{"formula": "MgAgZn", "sg": "P-6m2, #187", "xc": "DFT-PBEsol", "mean density of states in a window of roughly ±0.2 eV centred on EF [states/eV per atom]": 0.273, "mean magnitude of the group velocity on the Fermi surface [10⁵ m/s]": 10.58, "VRH shear modulus G [GPa]": 34.85, "VRH-averaged elastic modulus E [GPa]": 90.58, "c11 [GPa]": 155.1, "c12 [GPa]": 74.11}
{"formula": "ZrCuIn", "sg": "P63/mmc, #194", "case": "at the lattice parameters of ZrAuIn", "xc": "DFT (LDA)", "mean density of states in a window of roughly ±0.2 eV centred on EF [states/eV per atom]": 0.360}
{"formula": "Na2TiCrS4", "sg": "P2/m, #10", "xc": "mBEEF", "remark": "doubtful: the cell isn't fully relaxed", "mean density of states in a window of roughly ±0.2 eV centred on EF [states/eV per atom]": 0.370, "electron spin polarization in an energy window around EF [%]": 100, "maximum local spin moment [Bohr magnetons]": 3.206}
{"formula": "LaAgMgAl4", "sg": "P4/mmm, #123", "case": "at the lattice parameters of LaAgMgIn4", "xc": "DFT-HSE06", "mean density of states in a window of roughly ±0.2 eV centred on EF [states/eV per atom]": 0.410}
{"formula": "ScCdNi4", "sg": "F-43m", "xc": "MS-B86bl", "mean density of states in a window of roughly ±0.2 eV centred on EF [states/eV per atom]": 0.629}
{"formula": "TaIr2Ga", "sg": "I4/mmm, #139", "xc": "vdW-DF", "mean density of states in a window of roughly ±0.2 eV centred on EF [states/eV per atom]": 0.281, "mean magnitude of the group velocity on the Fermi surface [10⁵ m/s]": 3.965}
{"formula": "WAl2Cu", "sg": "P4/mmm", "xc": "DFT-HSE06", "mean density of states in a window of roughly ±0.2 eV centred on EF [states/eV per atom]": 0.432, "mean magnitude of the group velocity on the Fermi surface [10⁵ m/s]": 6.794}
{"formula": "1T-chromium diselenide", "xc": "rVV10", "mean density of states in a window of roughly ±0.2 eV centred on EF [states/eV per atom]": 0.606, "mean magnitude of the group velocity on the Fermi surface [10⁵ m/s]": 3.654, "electron spin polarization in an energy window around EF [%]": 66.95, "maximum local spin moment [Bohr magnetons]": 2.515}